First-principles data

Within hybrid DFT (HSE06), a neutral Cs vacancy in Cs2IrClBr5 (I4mm) (36-atom cell) is found to have a DOS within ~0.4 eV of E_F of 0.290 states/eV per atom, a spin polarization P close to the Fermi level of -65.87 %, a net spin magnetisation per cell of 5 Bohr magnetons and a maximum local spin moment of 0.812 Bohr magnetons.